DFT results

crystal, symmetry, case, method, remark, calculated ε(lowest unoccupied) − ε(highest occupied) [eV]
hexagonal ordered W0.5Mo0.5SSe, P-6m2, "neutral point defect Vac(Mo), periodic cell with 24 atoms", r2SCAN+D3(BJ), "doubtful: the moment doesn't fit the electron count, so bands are partly filled on this k-mesh", 0.000